DFT results

HSE gives Li2(BH4)(NH2) (space group R-3, #148) an ε∞ of 2.31, a refractive index (RI) of 1.52, an optical birefringence of 0.010, a sub-bandgap reflectance of 0.042 and an electronic part of the polarisability (αel) of 6.39 Å³ per formula unit.
HSE gives cadmium selenochromite spinel an ε∞ of 8.77, a refractive index (RI) of 2.96, an optical birefringence of 0.000, a sub-bandgap reflectance of 0.245 and an electronic part of the polarisability (αel) of 27.2 Å³ per formula unit. In the lab, CdCr2Se4 (Fd-3m) shows an electronic permittivity of 11 (spinel, 295 K) and a refractive index of 3.02 (spinel, 298 K).
r²SCAN predicts that K2W2O7 (dipotassium ditungstate) (space group P21/c, #14) has an ε∞ of 3.80, a vibrational part of the static dielectric constant of 13.0, a refractive index (RI) of 1.95, an optical birefringence of 0.261, a sub-bandgap reflectance of 0.104 and an electronic part of the polarisability (αel) of 18.5 Å³ per formula unit.
r2SCAN and r2SCAN+rVV10 gives Sr3LaP3 (space group P213) an ε∞ of 8.69, a vibrational part of the static dielectric constant of 14.5, a refractive index (RI) of 2.95, an optical birefringence of 0.000, a sub-bandgap reflectance of 0.243 and an electronic part of the polarisability (αel) of 33.2 Å³ per formula unit.
r2SCAN+U and HSE06 gives Mg2NiO3 (space group C2/m) an ε∞ of 3.51, a vibrational part of the static dielectric constant of 6.53, a refractive index (RI) of 1.87, an optical birefringence of 0.010, a sub-bandgap reflectance of 0.092 and an electronic part of the polarisability (αel) of 6.02 Å³ per formula unit.
r2SCAN and HSE06 predicts that PdRuF6 (space group R-3, #148) has an ε∞ of 3.30, a vibrational part of the static dielectric constant of 2.35, a refractive index (RI) of 1.82, an optical birefringence of 0.074, a sub-bandgap reflectance of 0.084 and an electronic part of the polarisability (αel) of 10.9 Å³ per formula unit.
r2SCAN and r2SCAN+rVV10 predicts that ZrS2 (zirconium disulphide) (space group P63mc, #186) has an ε∞ of 7.87, a vibrational part of the static dielectric constant of 22.1, a refractive index (RI) of 2.80, an optical birefringence of 0.892, a sub-bandgap reflectance of 0.225 and an electronic part of the polarisability (αel) of 11.5 Å³ per formula unit. When ZrS2 (CdI2 type, P-3m1) is measured, the electronic permittivity is 9.23 (in the basal plane, 298 K, infrared reflectance). When ZrS2 (P-3m1) is measured, the refractive index is 3.14 (at 589 nm, middle principal value).
HSE predicts that alpha-trisilicon tetranitride (space group P31c, #159) has an ε∞ of 3.94, a refractive index (RI) of 1.99, an optical birefringence of 0.012, a sub-bandgap reflectance of 0.109 and an electronic part of the polarisability (αel) of 8.64 Å³ per formula unit. When it is measured, the refractive index is 2.1 (α, single crystal). When Si3N4 (amorphous) is measured, the electronic permittivity is 3.8.